| crystal | symmetry | case | functional | remark | result |
|---|---|---|---|---|---|
| BaRu2Ge2 | Fddd | - | r²SCAN | - | density of states within about 0.4 eV of the Fermi level 0.310 states/eV per atom |
| monoclinic IrPdSi2 (001) surface | P21/m | 12.1-Å-thick slab | GGA-PBEsol | - | surface energy 2.12 J/m2 |
| tetragonal TiAu3Zn2 (110) surface | P4/mmm | 10.8-Å-thick slab | GGA-PBEsol | - | magnetic moment 0.10 μB/atom |
| rhombohedral Sc8P3Te3S | R-3m | neutral scandium monovacancy (V_{Sc}) (5-fold site), 30-atom simulation cell | HISS | - | density of states within about 0.4 eV of the Fermi level 0.387 states/eV per atom |
| Ti2Sn3SSe9 | P1 | P substituting for Se (site 6 of 9), 1 in 18 | N12 | - | density of states within about 0.4 eV of the Fermi level 0.479 states/eV per atom |
| cubic TiMnIrSn (110) surface | F-43m | 4.4-Å-thick slab | PBEsol+DMFT | - | computed band gap 0.00 eV |
| hexagonal Y3AgAl3Ge2 (10-10) surface | P-62m | 12.1-Å-thick slab | r²SCAN | - | work function 2.88 eV |
| tetragonal YTaAl | P4/nmm | - | PET-OMAD-S (machine-learned potential) | - | bulk modulus 81 GPa |
| rhombohedral Pd3Pb2Se2 | R-3m | - | DFT-LDA | - | density of states within about 0.4 eV of the Fermi level 0.383 states/eV per atom |
| tetragonal RhNiSi2 | P4mm | substitutional antimony impurity at the silicon site (Sb_{Si}) (next to 4 Ni, 2 Rh and 4 Si), sublattice concentration 1/16 | GGA-PBEsol | - | density of states within about 0.4 eV of the Fermi level 0.338 states/eV per atom |
| tetragonal BaCu2GaS4 (100) surface | I-42m | 15.8-Å-thick slab | HSE | - | computed band gap 0.00 eV |
| orthorhombic TiCuB | Cmcm | - | GGA-PBEsol | - | elastic Debye temperature 704.0 K |
| hexagonal LaYPd4Al2 | P-6m2 | substitutional cadmium impurity at the aluminum site (Cd_{Al}), sublattice concentration 1/8 | HSE | doubtful: it includes the strain energy of another functional's geometry | substitution energy 0.99 eV |
| cubic CoGaSn | F-43m | - | GGA-PBEsol | - | density of states within about 0.4 eV of the Fermi level 0.698 states/eV per atom |
| monoclinic V7W2Mo2 | C2/m | - | GGA-PBEsol | - | density of states within about 0.4 eV of the Fermi level 1.090 states/eV per atom |
| cubic ScNi4Cu | F-43m | neutral nickel monovacancy (V_{Ni}), 24-atom simulation cell | HSE | - | spin polarisation near the Fermi level -26.15 %; net spin moment of the cell 6.548 μB; largest spin moment on one atom 0.758 μB |
| monoclinic Ga8N7P | Cm | neutral gallium monovacancy (V_{Ga}) (site 4 of 6), 32-atom simulation cell | HSE | - | computed widest gap near the Fermi level 0.770 eV; computed gap between filled and empty levels 0.000 eV |
| monoclinic Ru3Pt2Ni (010) surface | Cm | 8.1-Å-thick slab | r²SCAN | - | magnetic moment 0.45 μB/atom |
| Y3NiZn2 | P2/m | - | r²SCAN | - | volume 21.3 Å³/atom |
| monoclinic IrPt4Pd3 | C2/m | substitutional silver impurity at the palladium site (Ag_{Pd}) (next to 4 Pd and 8 Pt), sublattice concentration 1/12 | HSE | doubtful: it includes the strain energy of another functional's geometry | substitution energy 0.08 eV |
| tetragonal Zr2ZnIn | P4/mmm | neutral indium antisite on the zinc site (In_{Zn}), 32-atom simulation cell | r²SCAN | - | mean outward shift of the defect site's first shell of neighbours 0.046 Å; largest shift of a host atom 0.070 Å |
| tetragonal Zr2NbSi2 | P4/mbm | - | PET-OMAD-S (machine-learned potential) | - | formation energy -0.93 eV/atom |
| tetragonal CaPd4In2 (100) surface | P42/mnm | 3.9-Å-thick slab | optB88-vdW | - | work function 4.27 eV |
| monoclinic Ta5WCN5 | Pm | neutral tantalum monovacancy (V_{Ta}) (site 5 of 5), 24-atom supercell, referenced to the pure elements | BEEF-vdW | doubtful: it includes the strain energy of another functional's geometry | formation energy 3.31 eV |
| Hf4TaSe10 | P-1 | La substituting for Hf (site 1 of 2), 1 in 8 | r2SCAN+D3(BJ) | - | density of states within about 0.4 eV of the Fermi level 0.218 states/eV per atom |
| orthorhombic Ti2WCuAl8 | Amm2 | substitutional mercury impurity at the aluminum site (Hg_{Al}) (next to 6 Al, 2 Cu, 2 Ti and 2 W), sublattice concentration 1/24 | HISS | - | density of states within about 0.4 eV of the Fermi level 0.282 states/eV per atom |
| Au2Ag3 | - | slab cut parallel to the (0001) plane, around 12 Å thick, {111} surface in the parent cubic setting, substitutional Pd on the outermost Ag sites | LDA+SOC | - | work function 5.60 eV |
| tetragonal Mg4GaSn | P4/mmm | - | r²SCAN | - | lattice constant a 4.655 Å; lattice constant c 6.668 Å; density 3.283 g/cm³; mean distance to the nearest neighbour 2.829 Å; shortest distance between two atoms 2.811 Å |
| tetragonal CaPt7Sb2P2 | I4/mmm | neutral phosphorus monovacancy (V_{P}), 24-atom simulation cell | HSE03 | doubtful: the average over energy may be far from the value at the Fermi level itself, and can even change the other way | density of states within about 0.4 eV of the Fermi level 0.272 states/eV per atom |
| eldfellite (NaFeS2O8) | - | substitutional cobalt impurity at the iron site (Co_{Fe}), sublattice concentration 1/4 | GGA-PBEsol | not the ground state | net spin moment of the cell 15 μB; largest spin moment on one atom 3.908 μB |
| orthorhombic AuF2 | Cmce | freestanding sheet, 4-layer slab | r2SCAN+D4 | - | cleavage energy 0.39 J/m2 |
| hexagonal K2UF6 (10-10) surface | P-62m | 11.3-Å-thick slab | GGA-PBEsol | - | surface energy 0.29 J/m2 |